* BiSeI (space group Pnma), neutral I-on-Se antisite, 24-atom cell: PBE+D3(BJ) average nearest-neighbor outward relaxation at the defect site 0.221 Å, maximum change in position of a host atom 0.369 Å
* MgZn₃S₂Se₂ (space group P3m1, No. 156), neutral Zn antisite on the Mg site, 32 atoms/cell: r2SCAN meta-GGA average nearest-neighbor outward relaxation at the defect site -0.072 Å, maximum change in position of a host atom 0.078 Å
* Ti₆CN₅ (space group Cmmm, No. 65), neutral missing Ti atom (site 4 of 4), 24 atoms/cell: GGA-PBE average nearest-neighbor outward relaxation at the defect site 0.057 Å, maximum change in position of a host atom 0.114 Å
* TiMoCoAl₅ (space group P4/mmm, No. 123), neutral Co antisite on the Al site (next to 8 Al and 4 Mo), 32 atoms/cell: GGA-PBE average nearest-neighbor outward relaxation at the defect site -0.032 Å, maximum change in position of a host atom 0.072 Å
* SiGe (space group Cm, No. 8), neutral missing Si atom (next to 2 Ge and 2 Si), 36 atoms/cell: GGA-PBEsol average nearest-neighbor outward relaxation at the defect site -0.238 Å, maximum change in position of a host atom 0.436 Å
* CoNiGeSi (space group Pmn21), neutral Si-on-Ni antisite, 32-atom cell: GGA-PBEsol average nearest-neighbor outward relaxation at the defect site 0.027 Å, maximum change in position of a host atom 0.250 Å
* MoCrS₂Se₂ (space group P3m1, No. 156), neutral missing Cr atom, 24 atoms/cell: rev-vdW-DF2 average nearest-neighbor outward relaxation at the defect site 0.014 Å, maximum change in position of a host atom 0.195 Å
* alpha-Ge₃N₄, neutral missing N atom (site 2 of 4), 28 atoms/cell: r2SCAN meta-GGA average nearest-neighbor outward relaxation at the defect site -0.084 Å, maximum change in position of a host atom 0.088 Å
* sillimanite (Al₂SiO₅) (space group Pnma, No. 62), neutral missing O atom (next to 1 Al and 1 Si), 32 atoms/cell: r2SCAN meta-GGA average nearest-neighbor outward relaxation at the defect site -0.274 Å, maximum change in position of a host atom 0.285 Å
* Hg₂Zn₃S₂Se₃ (space group Cm, No. 8), neutral missing Se atom (next to 1 Hg and 3 Zn), 30 atoms/cell: GGA-PBEsol average nearest-neighbor outward relaxation at the defect site -0.120 Å, maximum change in position of a host atom 1.583 Å
* rhombohedral double perovskite Ba₂BiTaO₆, neutral missing Ba atom, 40 atoms/cell: GGA-PBE average nearest-neighbor outward relaxation at the defect site 0.373 Å, maximum change in position of a host atom 0.386 Å
* Co₂Cu (space group I4/mmm, No. 139), neutral Cu antisite on the Co site, 27 atoms/cell: GGA-PBE average nearest-neighbor outward relaxation at the defect site 0.016 Å, maximum change in position of a host atom 0.025 Å